Simulation summary

Task: estimate the HSE06 result for KNbMoO6 [P4bm].
Answer: calculated minimum direct band gap 1.71 eV

Task: estimate the HSE06 result for ZnCdTe$_{2}$ [I$\bar{4}$2d, #122].
Answer: calculated minimum direct band gap 1.88 eV and calculated band gap with SOC 1.59 eV

Task: estimate the r2SCAN result for NbRuS4 [C2/m].
Answer: calculated minimum direct band gap 0.61 eV

Q: What does r2SCAN give for SiO [I4/mcm]?
A: The calculated minimum direct band gap is 1.55 eV.

Q: What does HSE06 give for B$_{3}$P$_{3}$N$_{8}$ [P$\bar{1}$, #2] (NM calculation)?
A: The calculated minimum direct band gap is 5.48 eV and the crystal density is 3.45 g/cm^3.

Task: estimate the HSE06 result for La2Re3O9 [Imma].
Answer: calculated minimum direct band gap 2.33 eV, crystal density 8.86 g/cm^3 and signed distance to the hull of all other phases (positive above) 103 meV atom⁻¹

Task: estimate the r2SCAN result for Zn3ScN3 [R-3m].
Answer: calculated minimum direct band gap 0.40 eV

Q: What does HSE06 give for ZrSi2N4 [P-3m1]?
A: The calculated minimum direct band gap is 2.33 eV.

Q: What does r2SCAN+U give for TiZrO$_{3}$ [Ibca, #73]?
A: The calculated minimum direct band gap is 0.72 eV.

Task: estimate the HSE06 result for Co2MnO5(OH) [Cm].
Answer: calculated minimum direct band gap 1.62 eV

Task: estimate the r2SCAN result for MgHf2O5 [Pnma] (no spin).
Answer: calculated minimum direct band gap 5.09 eV

Q: What does r2SCAN+rVV10 give for CdAl3Sb5 [P21]?
A: The calculated minimum direct band gap is 1.12 eV.

Q: What does r2SCAN give for Mn$_{2}$Na$_{3}$P$_{3}$ [P2$_{1}$/c, #14]?
A: The calculated minimum direct band gap is 0.63 eV.

Task: estimate the HSE06 result for Bi$_{2}$PrO$_{4}$Cl [P4/mmm, #123] (remark: 4f levels left out).
Answer: calculated minimum direct band gap 2.64 eV

Q: What does r2SCAN give for NiBa$_{2}$As$_{2}$ [Pbam, #55]?
A: The calculated minimum direct band gap is 0.07 eV.

Q: What does HSE06 give for manganese disulfide [P$\bar{3}$m1, #164]?
A: The calculated minimum direct band gap is 1.04 eV.

Task: estimate the HSE06 result for SrBC2 [Pnma].
Answer: calculated minimum direct band gap 1.55 eV

Q: What does r2SCANh give for strontia [R3m, #160]?
A: The calculated minimum direct band gap is 4.50 eV, the crystal density is 4.73 g/cm^3 and the signed distance to the hull of all other phases (positive above) is 226 meV atom⁻¹.
In the lab, SrO (NaCl structure, Fm-3m) shows a smallest direct gap of 5.79 eV (2 K, at X). In the lab, SrO (rock-salt, Fm-3m) shows a density of 5.1 g/cm³.

Q: What does r2SCAN+rVV10 give for CrGaGeS$_{5}$ [P1, #1]?
A: The calculated minimum direct band gap is 1.41 eV.

Task: estimate the HSE06 result for In$_{4}$Ba$_{6}$NHOF$_{24}$ [P1, #1].
Answer: calculated minimum direct band gap 3.58 eV

Q: What does r2SCAN+rVV10 give for Ga$_{2}$FeS$_{5}$ [Pmn2$_{1}$, #31]?
A: The calculated minimum direct band gap is 1.26 eV.

Task: estimate the r2SCAN+U+rVV10 result for MnInO(AsO4) [C2/c].
Answer: calculated minimum direct band gap 1.12 eV

Task: estimate the r2SCAN+rVV10 result for aluminium telluride [P2$_{1}$/c, #14].
Answer: calculated minimum direct band gap 2.27 eV
Experiment gives Al2Te3 (hexagonal, P63mc) a band gap of 2.3 eV.

Task: estimate the r2SCAN+U result for spinel manganese orthotitanate [Fd$\bar{3}$m, #227].
Answer: calculated minimum direct band gap 2.91 eV

Q: What does HSE06 give for Hg$_{2}$Li$_{4}$O$_{3}$ [P4/mmm, #123]?
A: The calculated minimum direct band gap is 1.68 eV.

Q: What does HSE06 give for InCd$_{2}$AgS$_{4}$ [Pmn2$_{1}$, #31]?
A: The calculated minimum direct band gap is 1.89 eV.

Q: What does HSEsol give for Cs3NaAu2Bi2 [C2/m]?
A: The calculated minimum direct band gap is 1.37 eV, the calculated band gap with SOC is 1.25 eV, the crystal density is 6.52 g/cm^3 and the signed distance to the hull of all other phases (positive above) is 6 meV atom⁻¹.

Q: What does r2SCAN give for MoYBO$_{6}$ [P2$_{1}$, #4]?
A: The calculated minimum direct band gap is 3.89 eV.

Q: What does HSE06 give for gallium monoxide [P4$_{2}$/m, #84]?
A: The calculated minimum direct band gap is 3.85 eV.

Task: estimate the HSE06 result for Mg$_{2}$SrSb$_{2}$ [P$\bar{3}$m1, #164].
Answer: calculated minimum direct band gap 2.18 eV

Q: What does r2SCAN+rVV10 give for hafnium carbonate [P2$_{1}$/c, #14]?
A: The calculated minimum direct band gap is 4.15 eV.

Q: What does r2SCAN+rVV10 give for MoIn$_{2}$O$_{6}$ [C2/c, #15]?
A: The calculated minimum direct band gap is 2.26 eV.